Calculated properties

Q: What does r2SCAN give for CoAl (space group Pm-3m) (in uniaxial strain normal to (110), lateral lattice held) (remark: run without spin, though a magnetic state lies lower at the highest stress)?
A: The stiffness of the softest long-wavelength acoustic wave (at 12% tensile strain) is 11.1 GPa.

Task: estimate the PBEsol result for cobalt (Co) (space group Fm3̄m, no. 225) (shear plane (111), shear direction [112̄], remaining stresses zero) (remark: past the first instability in PBEsol).
Answer: stiffness of the softest long-wavelength acoustic wave (at 10.5% shear strain) 37.3 GPa and stiffness of the softest long-wavelength acoustic wave (at 12.2% shear strain) 29.0 GPa

Q: What does r2SCAN give for niobium trialuminide (NbAl₃) (space group I4/mmm, no. 139) (TiAl3-type (D022) structure, pulled in tension along [100] under a constant hydrostatic pressure of 8 GPa, other stresses allowed to relax, with stress and strain zeroed at the pressurized state)?
A: The stiffness of the softest long-wavelength acoustic wave (at 10% tensile strain) is 68.0 GPa and the stiffness of the softest long-wavelength acoustic wave (at 12.5% tensile strain) is 48.9 GPa.

Task: estimate the r2SCAN result for barium fluoride (BaF₂) (space group Fm3̄m, no. 225) (CaF2 prototype, tensile axis ∥ [110], all other σij = 0).
Answer: stiffness of the softest long-wavelength acoustic wave (at 12.5% tensile strain) 14.1 GPa and stiffness of the softest long-wavelength acoustic wave (at 15% tensile strain) 9.3 GPa

Task: estimate the r2SCAN result for PdSi (space group Pnma) (MnP-type structure, axes b < a < c, in tension along [010], other stresses relaxed).
Answer: stiffness of the softest long-wavelength acoustic wave (at 10% tensile strain) 34.9 GPa and stiffness of the softest long-wavelength acoustic wave (at 12.5% tensile strain) 2.9 GPa

Q: What does r2SCAN give for CaO (space group Fm-3m) (in tension along [100], other stresses relaxed)?
A: The stiffness of the softest long-wavelength acoustic wave (at 5% tensile strain) is 60.3 GPa and the stiffness of the softest long-wavelength acoustic wave (at 7.5% tensile strain) is 47.8 GPa.

Q: What does r2SCAN give for tantalum trialuminide (TaAl₃) (space group I4/mmm, no. 139) (D0₂₂, (001)[010] shear, other stress components relaxed) (remark: past the first instability in r2SCAN)?
A: The stiffness of the softest long-wavelength acoustic wave (at 24.5% shear strain) is 10.2 GPa.

Task: estimate the r2SCAN result for RuSi (space group Pm-3m) (under a constant hydrostatic pressure of 8 GPa, in shear on (110) along [001], other stresses relaxed, stress and strain counted from the hydrostatic state).
Answer: stiffness of the softest long-wavelength acoustic wave (at 7% shear strain) 95.3 GPa and stiffness of the softest long-wavelength acoustic wave (at 10.5% shear strain) 86.1 GPa

Task: estimate the r2SCAN+rVV10 result for molybdenum(IV) sulfide (MoS₂) (space group P6₃/mmc, no. 194) (2H polytype, [101̄0] uniaxial tension, all other stress components zero).
Answer: stiffness of the softest long-wavelength acoustic wave (at 22.5% tensile strain) 4.5 GPa

Q: What does r2SCAN+rVV10 give for antimony tritelluride (Sb₂Te₃) (space group R3̄m, no. 166) (tetradymite structure, tensile loading in the [21̄1̄0] direction, all other stress components relaxed to zero) (remark: past the first instability in r2SCAN+rVV10)?
A: The stiffness of the softest long-wavelength acoustic wave (at 7.5% tensile strain) is 9.9 GPa, the stiffness of the softest long-wavelength acoustic wave (at 10% tensile strain) is 6.9 GPa, the stiffness of the softest long-wavelength acoustic wave (at 13.8% tensile strain) is 1.4 GPa and the stiffness of the softest long-wavelength acoustic wave (at 22.5% tensile strain) is -1.0 GPa.

Q: What does r2SCAN give for BAs (space group F-43m) (in biaxial tension in (110), equal strains in the plane, free along its normal)?
A: The stiffness of the softest long-wavelength acoustic wave (at 14% biaxial strain) is 24.7 GPa.

Task: estimate the r2SCAN result for ZnTe (space group F-43m) (in shear on (111) along [-1-12], other stresses relaxed).
Answer: stiffness of the softest long-wavelength acoustic wave (at 31.5% shear strain) -0.2 GPa